Simulation summary

Formula; Symmetry; Case; Method; Remark; Result
V4Cr3Ga; P4/mmm; -; TM; -; density of states within about 0.4 eV of the Fermi level 0.878 states/eV per atom
Ca4CuSe5; Immm; -; DFT (LDA); -; density of states within about 0.4 eV of the Fermi level 0.429 states/eV per atom
Hf9In2Al; P4/mmm; neutral indium vacancy, 24-atom simulation cell; DFT (r2SCAN); -; density of states within about 0.4 eV of the Fermi level 0.857 states/eV per atom
L12 VPd3; -; lanthanum substituting for vanadium, 1-in-8 replacement; DFT (r2SCAN); doubtful; "density of states within about 0.4 eV of the Fermi level 0.798 states/eV per atom; net spin moment of the cell 10.63 μB"
RuPt; R-3m; neutral platinum vacancy, 32-atom simulation cell; DFT (r2SCAN); -; density of states within about 0.4 eV of the Fermi level 1.230 states/eV per atom
mitrofanovite Pt3Te4; -; palladium substituting for platinum (next to 6 Te), 8.33% Pd doping; rVV10; -; density of states within about 0.4 eV of the Fermi level 0.399 states/eV per atom
Ti3HfCN3; Pm-3m; neutral nitrogen self-interstitial, 32-atom simulation cell; DFT (r2SCAN); -; density of states within about 0.4 eV of the Fermi level 0.350 states/eV per atom
ZrPd4Al3; R-3m; hafnium substituting for zirconium, 1-in-4 replacement; DFT (r2SCAN); -; density of states within about 0.4 eV of the Fermi level 0.480 states/eV per atom
Sc3Co2In4; P-6; -; r²SCAN+rVV10; -; "density of states within about 0.4 eV of the Fermi level 0.503 states/eV per atom; spin polarisation near the Fermi level -15.56 %; largest spin moment on one atom 0.923 μB"
La2Ni2Ga; Cmmm; -; rev-vdW-DF2; -; density of states within about 0.4 eV of the Fermi level 0.774 states/eV per atom
Sc4TiIr5; P4/mmm; Zr substituting for Ti, 1 in 4; DFT-PBEsol; -; density of states within about 0.4 eV of the Fermi level 0.460 states/eV per atom
Zr2Ti3CrN6; P-1; -; DFT (r2SCAN); -; "density of states within about 0.4 eV of the Fermi level 0.383 states/eV per atom; spin polarisation near the Fermi level -10.94 %; largest spin moment on one atom 2.316 μB"